inverse spinel Ga2MgO4 (space group Imma, orthorhombic), neutral O-site vacancy (next to 3 Ga and 1 Mg), 28-atom supercell, referenced to the pure elements by r2SCAN+D3(BJ) (remark: doubtful: it includes the strain energy of another functional's geometry) → E_f 5.5 eV
Sn3SiGe4 (space group Cm), neutral Sn vacancy (site 2 of 3), 32-atom cell, from the pure elements by WC (remark: doubtful: it includes the strain energy of another functional's geometry) → E_f 1.7 eV
B1 NSc, neutral Sc-site vacancy, scandium-rich, 54 atoms/cell by PBE → E_f 9.1 eV
MoS2Se2W (space group Pm, monoclinic), neutral Mo antisite on the W site (next to 4 S and 2 Se), 24-atom supercell, referenced to the pure elements by SevenNet-l3i5+D3(BJ) (machine-learned potential) → E_f -0.2 eV
TiNiAl4 (space group Amm2), neutral Al-on-Ni antisite, 36-atom cell, from the pure elements by PBEsol → E_f 0.8 eV
Mo4S7Se (space group P3m1, trigonal), neutral S antisite on the Se site, 48-atom supercell, referenced to the pure elements by r²SCAN (remark: doubtful: it includes the strain energy of another functional's geometry) → E_f -0.6 eV
4H-Ge, neutral Li in an interstitial position, 32-atom supercell, referenced to the pure elements by PBE (remark: doubtful) → E_f -0.1 eV
Co4GeSi3 (space group R3, rhombohedral), neutral Co-site vacancy (next to 6 Co, 1 Ge and 6 Si), 32-atom supercell, referenced to the pure elements by LDA (remark: doubtful: it includes the strain energy of another functional's geometry) → E_f 1.8 eV
GaInTe2 (space group R-3m, rhombohedral), neutral Ga-site vacancy, 28-atom supercell, referenced to the pure elements by PBEsol → E_f 0.2 eV
fluorite-type CoSi2 (space group Fm-3m), neutral B interstitial, 48-atom cell, from the pure elements by PBE (remark: doubtful: it includes the strain energy of another functional's geometry) → E_f 1.3 eV
AsIn4Sb3 (space group P-43m, cubic), neutral interstitial In, 32-atom supercell, referenced to the pure elements by PET-OMat-S (machine-learned potential) → E_f 1.1 eV
MoSSe (space group Pnma, orthorhombic), neutral Se antisite on the S site, 24-atom supercell, referenced to the pure elements by LDA (remark: doubtful: it includes the strain energy of another functional's geometry) → E_f 0.5 eV
HfMgO3 (space group R3c, rhombohedral), neutral Hf-site vacancy, 40-atom supercell, referenced to the pure elements by revTPSS (remark: doubtful: it includes the strain energy of another functional's geometry) → E_f 16.6 eV
Rb4STe (space group R-3m, rhombohedral), neutral S-site vacancy, 24-atom supercell, referenced to the pure elements by PBEsol (remark: doubtful: it includes the strain energy of another functional's geometry) → E_f 3.5 eV
HLiS (space group Pmc21, orthorhombic), neutral H-site vacancy (site 2 of 2), 24-atom supercell, referenced to the pure elements by PBEsol → E_f 1.7 eV
GeSi (space group R3m, rhombohedral), neutral Ge-site vacancy (next to 4 Si), germanium-rich, 32 atoms/cell by r²SCAN (remark: doubtful: it includes the strain energy of another functional's geometry) → E_f 3.6 eV
AlO3Y (space group R3, rhombohedral), neutral Li in an interstitial position, 40-atom supercell, referenced to the pure elements by PBEsol (remark: doubtful: it includes the strain energy of another functional's geometry) → E_f 0.1 eV
HgMg6Sn (space group P4/mmm, tetragonal), neutral Sn-site vacancy, 32-atom supercell, referenced to the pure elements by PET-OMat-S (machine-learned potential) → E_f 1.3 eV
LuNaS2 (space group R-3m, rhombohedral), neutral interstitial S, 28-atom supercell, referenced to the pure elements by PW91 → E_f 1.6 eV
As2Ga3InP2 (space group Pmm2, orthorhombic), neutral P-site vacancy (next to 2 Ga and 2 In), biaxially strained by +1% in the (001) plane (tetragonal {001}), cell of 32 atoms, relative to the elemental phases by MACE-MPA-0 (machine-learned potential) → E_f 2.1 eV
CuAlCl4 (space group P-42c), neutral Cu vacancy, 24-atom cell, from the pure elements by MACE-MPA-0 (machine-learned potential) → E_f -0.1 eV
Na7Al3O8 (space group P-1), neutral Na vacancy (site 4 of 7), 36-atom cell, from the pure elements by SevenNet-l3i5 (machine-learned potential) → E_f 2.9 eV
C2Ge3Si3Sn2 (space group P1, triclinic), neutral C-site vacancy (next to 1 Si), 30-atom supercell, referenced to the pure elements by SevenNet-l3i5 (machine-learned potential) (remark: doubtful: it relaxed to a cell whose proportions differ from the given one's by over 8%) → E_f -0.9 eV
Ge4S2SeTe (space group Pm), neutral S vacancy (site 1 of 2), 32-atom cell, from the pure elements by rVV10 → E_f 2.4 eV
C5Ti8 (space group R-3m, rhombohedral), neutral C-site vacancy (site 3 of 3), titanium-rich, 26 atoms/cell by PBE → E_f -0.1 eV
BaPt2S3 (space group P41212, tetragonal), neutral Li in an interstitial position, 24-atom supercell, referenced to the pure elements by SevenNet-l3i5+D3(BJ) (machine-learned potential) → E_f -0.9 eV
Ni3Sn (space group Pmmn), neutral Ni vacancy (site 1 of 2), 32-atom cell, Sn-rich by PBEsol → E_f 0.6 eV
C4Ge2Si5Sn (space group P3m1, trigonal), neutral Si antisite on the Ge site (3-fold site), 36-atom supercell, referenced to the pure elements by PET-OMat-S (machine-learned potential) → E_f -0.3 eV
CSi (space group Imm2, orthorhombic), neutral Si-site vacancy, in-plane strain: -3% biaxial, plane: (110), cell size: 32 atoms, μ_C at the C-rich limit by SevenNet-0 (machine-learned potential) → E_f 7.4 eV
SeTe2Zn3 (space group P3m1, trigonal), neutral interstitial Se, 24-atom supercell, referenced to the pure elements by WC (remark: doubtful: it includes the strain energy of another functional's geometry) → E_f 1.4 eV
vacancy-ordered double perovskite Cl6Cs2Sn, neutral H in an interstitial position, 36-atom supercell, referenced to the pure elements by SevenNet-0+D3(BJ) (machine-learned potential) → E_f 0.2 eV
WMoGe2Si2 (space group Cm), neutral W-on-Mo antisite, 36-atom cell, from the pure elements by PET-MAD-S 1.6 (machine-learned potential) → E_f 0.6 eV